| compound | space group | system | theory | remark | result |
|---|---|---|---|---|---|
| MgRuGa | - | (110) film, about 14 Å thick | r²SCAN | - | density of states within about 0.2 eV of the Fermi level 0.499 states/eV per atom |
| ordered Al<sub>2</sub>Se<sub>2.5</sub>S<sub>0.5</sub> | Cm | - | SCAN | doubtful: it includes the strain energy of another functional's geometry | energy of mixing from Al2S3 and Al2Se3 in the Imm2 structure 2.128 meV/atom |
| Co2PtAl3 | - | (110) film, about 8 Å thick (on the ordered crystal's own axes) | HSE | doubtful | work function 4.8 eV |
| CuAuPd<sub>3</sub> (001) | C2/c | 4.5-Å-thick slab | BLYP | - | density of states within about 0.2 eV of the Fermi level 1.514 states/eV per atom |
| PdV | P4/mmm | - | SevenNet-l3i5 (machine-learned potential) | - | volume 14 Å³ per atom |
| La5Ge2Te | Fmmm | - | MS1 | - | density of states within about 0.4 eV of the Fermi level 1.069 states/eV per atom |
| In3Al2PSb4 | R3m | Ge substituting for Sb (site 2 of 4), 1 in 16 | r²SCAN | - | substitution energy 0.7 eV |
| Zn<sub>6</sub>CdMgS<sub>8</sub> | P-42m | neutral vacant Zn site (site 1 of 3), 32-atom simulation cell | LDA | doubtful: the moment doesn't fit the electron count, so bands are partly filled on this k-mesh | net spin moment of the cell 0.590 μB; largest spin moment on one atom 0.081 μB |
| MnKCl<sub>3</sub> | I4/mcm | S replacing Cl (2-fold site), site fraction 1/24 | HSE | - | substitution energy 3.2 eV |
| chalcopyrite CdGeP<sub>2</sub> | - | As replacing Ge, site fraction 1/8 | MACE-MPA-0 (machine-learned potential) | - | substitution energy 0.8 eV |
| MgPd2Zn | I4/mmm | neutral N interstitial, 32-atom cell | HSEsol | - | density of states within about 0.4 eV of the Fermi level 0.195 states/eV per atom |
| Y2IrNiB2N2 | P-4m2 | - | r²SCAN+rVV10 | - | density of states within about 0.4 eV of the Fermi level 0.280 states/eV per atom |